We ran r²SCAN+rVV10 on I3MgRb (Pnma, No. 62) (absolute temperature 300 K) and found that its median v_g (heat carriers, lowest-κ direction) is 1.2 km s⁻¹ and its median relaxation time of heat-carrying phonons along the lowest-κ direction is 9.9 ps.
We ran r²SCAN+rVV10 on UP2S7 (Fddd) (at 300 K) and found that its median v_g (heat carriers, lowest-κ direction) is 1.1 km s⁻¹ and its median relaxation time of heat-carrying phonons along the lowest-κ direction is 22 ps.
When MoSeTe3W (P3m1, No. 156) (absolute temperature 600 K) is calculated with r²SCAN+rVV10, the median v_g (heat carriers, lowest-κ direction) is 1.3 km s⁻¹ and the median relaxation time of heat-carrying phonons along the lowest-κ direction is 63 ps.
When AlBaGaSe4 (P4/nbm, No. 125) (absolute temperature 300 K) is calculated with r²SCAN+rVV10, the median v_g (heat carriers, lowest-κ direction) is 1.2 km s⁻¹ and the median relaxation time of heat-carrying phonons along the lowest-κ direction is 16 ps.
When Ca2BN2F (Pnma) (at 600 K) is calculated with DFT-r2SCAN, the median v_g (heat carriers, lowest-κ direction) is 2.1 km s⁻¹ and the median relaxation time of heat-carrying phonons along the lowest-κ direction is 2.1 ps.
When Bi2OS2 (Cmc21, No. 36) (absolute temperature 300 K) is calculated with DFT-r2SCAN, the median speed of the phonons responsible for heat conduction along the easiest heat-flow direction is 1.4 km s⁻¹ and the τ_median of heat carriers along the axis of largest κ is 5.2 ps.
When AuGaS2 (R-3m, No. 166) (absolute temperature 300 K) is calculated with DFT-r2SCAN, the median v_g (heat carriers, lowest-κ direction) is 1.8 km s⁻¹ and the median relaxation time of heat-carrying phonons along the lowest-κ direction is 15 ps.
When BaK2O7Ta2 (I4/mmm, No. 139) (absolute temperature 300 K) is calculated with DFT-r2SCAN, the median speed of the phonons responsible for heat conduction along the easiest heat-flow direction is 2.3 km s⁻¹ and the τ_median of heat carriers along the axis of largest κ is 4.7 ps.
We ran DFT-r2SCAN on Ho(SeO3)Cl (Pnma) (at 600 K) and found that its median v_g (heat carriers, lowest-κ direction) is 1.5 km s⁻¹ and its median relaxation time of heat-carrying phonons along the lowest-κ direction is 4.1 ps.
When CoTeO4 (P2/m) (at 600 K) is calculated with r²SCAN+U+rVV10, the median v_g (heat carriers, lowest-κ direction) is 1.3 km s⁻¹ and the median relaxation time of heat-carrying phonons along the lowest-κ direction is 10 ps.
When AsBiSe (Pnma, No. 62) (absolute temperature 600 K) is calculated with r²SCAN+rVV10, the median speed of the phonons responsible for heat conduction along the easiest heat-flow direction is 1.4 km s⁻¹ and the τ_median of heat carriers along the axis of largest κ is 4.4 ps.
We ran DFT-r2SCAN on RbY(SeO3)2 (Pnma) (at 300 K) and found that its median v_g (heat carriers, lowest-κ direction) is 1.3 km s⁻¹ and its median relaxation time of heat-carrying phonons along the lowest-κ direction is 12 ps.
When BaAlGeF (P4/nmm) (at 300 K) is calculated with DFT-r2SCAN, the median v_g (heat carriers, lowest-κ direction) is 1.6 km s⁻¹ and the median relaxation time of heat-carrying phonons along the lowest-κ direction is 25 ps.
We ran DFT-r2SCAN on O9Rh2Se3 (P63/m, No. 176) (absolute temperature 600 K) and found that its median v_g (heat carriers, lowest-κ direction) is 1.5 km s⁻¹ and its median relaxation time of heat-carrying phonons along the lowest-κ direction is 18 ps.
We ran DFT-r2SCAN on RbBe2(BO3)F2 (R-3c) (at 300 K) and found that its median speed of the phonons responsible for heat conduction along the easiest heat-flow direction is 3.1 km s⁻¹ and its τ_median of heat carriers along the axis of largest κ is 1.2 ps.
When PdSeO3 (P21/m) (at 300 K) is calculated with r²SCAN+rVV10, the median v_g (heat carriers, lowest-κ direction) is 1.2 km s⁻¹ and the median relaxation time of heat-carrying phonons along the lowest-κ direction is 20 ps.